Q: What does DFT-r2SCAN give for Al4CO4 in Cc, #9?
A: The bulk modulus is 139 GPa.

Task: estimate the r²SCAN+rVV10 result for GaIr3Se5 in Pmn2_1, #31.
Answer: ρ 10.35 g/cm³, signed distance to the hull of all other phases (positive above) 20 meV/atom and cohesive energy 4.79 eV atom⁻¹

Q: What does r²SCAN+rVV10 give for Ga2HfSe4 in R3m?
A: The volume per atom is 24.8 Å^3/atom.

Task: estimate the DFT-r2SCAN result for W2Ru5B3 in Cmc2_1, #36.
Answer: ρ 12.82 g/cm³, signed distance to the hull of all other phases (positive above) 49 meV/atom, cohesive energy 6.80 eV atom⁻¹ and density of states at the Fermi energy 0.65 per eV per atom

Q: What does DFT-r2SCAN give for ZrTaN3 in Pnma, #62?
A: The volume per atom is 10.6 Å^3/atom.

Q: What does r²SCAN+rVV10 give for Zn(OH)F in Pnma, #62?
A: The ρ is 4.59 g/cm³, the signed distance to the hull of all other phases (positive above) is 28 meV/atom and the cohesive energy is 3.76 eV atom⁻¹.

Q: What does DFT-r2SCAN give for TaV2C2 in Cmcm?
A: The volume per atom is 10.8 Å^3/atom.

Task: estimate the DFT-r2SCAN result for Gd2ReO5 in P4/n, #85.
Answer: enthalpy of formation -3.02 eV atom⁻¹